isolated Mo adatom on 2 ML of pseudomorphic W on Ru(0001) by transition-state theory on PBEsol (remark: not checked against measurements; the search for paths was incomplete; probably depends on the cell's size; the added element's arrangement is assumed; the prefactor is assumed, and may be tenfold off) => rate per path of hopping in the easiest direction (25 °C) 4.8e+09 s⁻¹, rate per path of hopping in the easiest direction (100 °C) 2.5e+10 s⁻¹, rate per path of hopping in the easiest direction (250 °C) 1.8e+11 s⁻¹, rate per path of hopping in the easiest direction (400 °C) 5.9e+11 s⁻¹
Au monomer on Al(100) by transition-state theory on r2SCAN+rVV10 (remark: this method missed its lab check on barriers) => rate per path of hopping in the easiest direction (25 °C) 0.00018 s⁻¹, rate per path of hopping in the easiest direction (100 °C) 0.33 s⁻¹, rate per path of hopping in the easiest direction (250 °C) 1700 s⁻¹, rate per path of hopping in the easiest direction (400 °C) 200000 s⁻¹
Re monomer on Ir(111) by transition-state theory on r2SCAN+rVV10 (remark: this method missed its lab check on barriers) => rate per path of hopping in the easiest direction (25 °C) 77 s⁻¹, rate per path of hopping in the easiest direction (100 °C) 12000 s⁻¹, rate per path of hopping in the easiest direction (250 °C) 3.5e+06 s⁻¹, rate per path of hopping in the easiest direction (400 °C) 8.2e+07 s⁻¹
H monomer on Ag(110) by transition-state theory on RPBE with r2SCAN+rVV10's prefactor (remark: the same calculation in r2SCAN+rVV10 missed its lab check on barriers) => rate per path of hopping in the easiest direction (25 °C) 8.5e+10 s⁻¹, rate per path of hopping in the easiest direction (100 °C) 2.3e+11 s⁻¹, rate per path of hopping in the easiest direction (250 °C) 7.6e+11 s⁻¹